DFT results

* α-quartz SiO2 (space group P3221), interstitial K, net spin 1 μB at charge 0 and 0 μB at charge -1, in a metastable form at charge -1: HISS (remark: one charge is never the lowest (negative U); this method missed its lab check) transition level above valence band (0/-1) 7.37 eV, transition level below conduction band (0/-1) 1.60 eV
* bare (0001) face of beta-Si3N4, surface Si atom (bonded to 4 N, and to Zn of the adsorbate; 1.8 Å below the adsorbate-free surface's top heavy atom) beside reacted ZnEt2 (split into C2H5Zn (on N and Si) and C2H5 (on Si)), areal coverage of 0.67 per square nanometer: PBEsol ΔSCF on r²SCAN+rVV10 geometries (remark: its lab check passed, but had no case like this; the surface is metastable, as it has a lower form; other products may be lower) core-level Si 2p3/2 binding energy (from the vacuum level of the adsorbate-free surface, calibrated to one measured line) 106.91 eV, core-level Si 2p3/2 binding-energy shift (relative to the substrate's own line) 0.18 eV
* monoclinic ZrO2 (space group P21/c), Te replacing O (Te_{O}), O site in a shell of 4 Zr, mean radius 2.21 Å, charge states +4 and +3 with net moments of 0 μB and 1 μB respectively: HSE06 (remark: it has rearranged away from the named sites; one charge is never the lowest (negative U); an unsure charge correction) mass-weighted displacement ΔQ between the charge states (+4/+3) 3.61 amu^½ Å, largest displacement of an atom between the charge states (+4/+3) 0.26 Å
* alpha-Al2O3 (space group R-3c), interstitial O, net spin 0 μB at charge 0 and 1 μB at charge -1: HSE06 (remark: one charge is never the lowest (negative U); such energies were too low in their lab check) vertical photoionization energy (electron release from charge -1) 6.55 eV, vertical emission energy if radiative (hole capture at charge -1) 1.56 eV